First-principles data

Formula & Space group & Case & Method & Magnetization M [μB/atom] \\
\hline
Ti2Ge2O7 & C2/m & on the lattice of Ti2Si2O7 & GGA-PBEsol & 0.2 \\
chromium(III) nitride & P-62m & - & r²SCAN & 0.6 \\
Zn3FeTe4 & P-42m & - & GGA-PBEsol & 0.0 \\
Heusler InPd2Mn & - & - & r²SCAN & 1.1 \\